Simulation summary

B1 lead monoselenide | r2SCAN and r2SCAN+rVV10 | static dielectric constant 198.0; vs experiment: static permittivity 210 (rock salt, 300 K)
Ag<sub>2</sub>CdS<sub>2</sub>Se<sub>2</sub>Sn in Fmm2, no. 42 | r2SCAN+rVV10 and r2SCAN | electron Frohlich coupling 0.230 | electron polaron binding 5.7 meV | electron polaron mass 0.080 m_e | hole Frohlich coupling 0.565 | hole polaron binding 14 meV | mean longitudinal polar phonon 25 meV
niobium hemicarbide in P-3m1, no. 164, C(1s) photoemission peak | DFT-HSE06 | binding energy from the Fermi level 282.39 eV
scandium zirconate in P-1, no. 2, at 600 K | DFT-r2SCAN | lattice thermal conductivity within one 100 nm grain (a) 2.0 W/(m K) | lattice thermal conductivity within one 100 nm grain (b) 2.1 W/(m K) | lattice thermal conductivity within one 100 nm grain (c) 2.0 W/(m K)
ClNdTe in P4/nmm, no. 129 | r2SCAN+rVV10 | rms displacement along one axis at 298 K (Nd) 0.087 Å | rms displacement along one axis at 298 K (Te) 0.089 Å | rms displacement along one axis at 298 K (Cl) 0.096 Å
HfZr3Nb8 in R3m, Zr 3d core level, reference: zirconium, in space group 194 | DFT-r2SCAN | binding energy from the Fermi level 178.49 eV | binding energy shift -0.31 eV | initial state part of the shift -0.37 eV | screening part of the shift 0.06 eV
CaZnSn in P63/mmc | HSE06+SOC | undoped conductivity over relaxation time (a, 300 K) 50 ×10¹⁸ per Ω m s | undoped conductivity over relaxation time (a, 600 K) 52 ×10¹⁸ per Ω m s | undoped conductivity over relaxation time (a, 900 K) 56 ×10¹⁸ per Ω m s | undoped conductivity over relaxation time (c, 300 K) 9.4 ×10¹⁸ per Ω m s | undoped conductivity over relaxation time (c, 600 K) 12 ×10¹⁸ per Ω m s | undoped conductivity over relaxation time (c, 900 K) 16 ×10¹⁸ per Ω m s
GaNiPr in Pnma, no. 62 | DFT-r2SCAN | plasma energy 2.8 eV | root mean square Fermi speed 0.31 ×10⁶ m/s | states of both spins at Fermi level 0.60 per eV per atom | electron phonon coupling lambda 0.56 | transport electron phonon coupling 0.56 | phonon energy below which half of the transport coupling lies 11 meV
CdCu<sub>2</sub>GeS<sub>2</sub>Te<sub>2</sub> in C2, no. 5, at 300 K | DFT-r2SCAN | lattice thermal conductivity 3.7 W/(m K) | isotopically pure lattice thermal conductivity 3.7 W/(m K) | lattice thermal conductivity in 100 nm grains 1.8 W/(m K) | lattice thermal diffusivity 2.3 mm²/s | isochoric heat capacity 1.63 MJ/(m³ K) | heat capacity weighted anharmonic linewidth percent of frequency 2.4
MgHf2O5 in Cmcm, at 300 K | DFT-r2SCAN | cubic forces at classical thermal displacements percent of harmonic 14 | four phonon percent of heat carrying phonons scattering 7 | tunnelling percent of conductivity 3
La<sub>10</sub>O<sub>3</sub>Sn<sub>4</sub> in I4/mmm, no. 139 | DFT-r2SCAN | superconducting gap 0.45 meV | gap spread 30 % | London penetration depth 80 nm | coherence length 98 nm | Sommerfeld coefficient with phonon enhancement 57 mJ/(K² mol of formula units) | states of both spins at Fermi level 0.84 per eV per atom
gadolinium disilicate in C2/m, no. 12, at 600 K | DFT-r2SCAN | median free path (heat carriers) 10 nm | median speed (heat carriers) 3.0 km/s | median lifetime (heat carriers) 3.3 ps